ωB97M-V/SMD//B3LYP-D4 run on the aqueous cleavage of the Si-Cl bond of Si(SiH3)3-Cl (a cluster model of silicon after a halogen's etch) by OH⁻, 3 further explicit waters, etchant at 1 mol/L, direct path with no adduct (remark: this method missed its lab check; rough, as its top isn't a saddle) finished: ΔG‡ component at 25 °C from the electronic energy in vacuum = -54.6 kJ mol⁻¹, solvation part of ΔG_act (continuum model, T = 25 °C) = 27.4 kJ mol⁻¹, ΔZPVE term in ΔG‡ (25 °C) = 11.5 kJ mol⁻¹, thermal enthalpy term ΔH‡_therm of the Gibbs energy of activation at 25 °C = -1.3 kJ mol⁻¹, activation entropy term −TΔS‡ at 25 °C = 57.4 kJ mol⁻¹
harmonic transition-state theory on r²SCAN+rVV10//rev-vdW-DF2 run on dissociation of adsorbed Cp into adsorbed cyclo[CCHCHCHCH] and an adsorbed H atom on Ru(0001) (remark: the same calculation in rev-vdW-DF2 missed its lab check on barriers) finished: log10 of the forward rate coefficient in s⁻¹ at 200 °C = 4.9, log10 of the forward rate coefficient in s⁻¹ at 300 °C = 6.4, log10 of the forward rate coefficient in s⁻¹ at 400 °C = 7.4, log10 of the reverse rate constant in s⁻¹ at 300 °C, per site at unit coverages = 8.0